Computed values

[r2SCAN] Si3PO4N3 (R3m, no. 160): calculated least direct gap = 5.99 eV